Calculated properties

Compound & Symmetry & Method & Remark & Bulk modulus [GPa] \\
\hline
PdAu$_{2}$In & P4/mmm & DFT-PBEsol & - & 156 \\
zinc carbodiimide & R$\bar{3}$m & PET-OMAD-S (machine-learned potential) & - & 118 \\
LaPtTe & P-6m2 & HSE12 & - & 95 \\
Hg2Zn6S5Se3 & P3m1 & PET-OMat-S (machine-learned potential) & - & 58 \\
Ba$_{2}$SbNbO$_{6}$ & C2/m & DFT-PBEsol & - & 135 \\
TaTi$_{3}$CN & Imm2 & DFT-PBEsol & - & 199 \\
AuPd2In & P4/mmm & PET-MAD-S 1.6 (machine-learned potential) & - & 124 \\
Sr$_{4}$PdPt$_{3}$As$_{4}$ & C2 & MACE-MPA-0 (machine-learned potential) & - & 68 \\
Ca$_{3}$Cd$_{2}$Al & P4/mmm & DFT-PBEsol & - & 38 \\
LiCuGa$_{2}$SeS$_{3}$ & Cm & DFT-PBEsol & - & 64 \\
CaScCu$_{2}$Sn$_{2}$ & P$\bar{3}$m1 & MACE-MPA-0 (machine-learned potential) & - & 57 \\
cubic antiperovskite potassium auride oxide & - & DFT-PBEsol & - & 21 \\
TaIrTiAl & F-43m & HISS & not the ground state & 215 \\
TiSiP2 & Pm & DFT-PBEsol & - & 128 \\
BaAgSn & P-6m2 & SevenNet-0 (machine-learned potential) & doubtful: it relaxed to a cell whose proportions differ from the given one's by over 8% & 33 \\
KAlPH & P63mc & DFT-PBEsol & - & 41 \\
Ti$_{2}$Mo$_{3}$WC$_{3}$ & P3m1 & DFT-PBEsol & - & 254 \\
LaYLuF$_{3}$Br$_{6}$ & Cm & rVV10 & - & 25 \\
Ti$_{4}$AuGaC$_{2}$ & P$\bar{6}$m2 & SevenNet-0 (machine-learned potential) & - & 127 \\
Ag$_{3}$BiS$_{4}$ & I$\bar{4}$2m & PET-OMAD-S (machine-learned potential) & - & 60 \\
Na$_{2}$H$_{2}$S & C2/c & PET-MAD-S 1.6 (machine-learned potential) & - & 29 \\
VNi$_{5}$ & C2/m & DFT-PBEsol & - & 240 \\
RbNaMg2As2 & P4mm & SG4 & - & 23 \\
InGaS$_{3}$ & P6$_{3}$/mmc & vdW-DF3-opt2 & - & 75 \\